Computed values

With optB88-vdW, we obtain for InC (Fm-3m) an atomic volume of 14 Å^3/atom.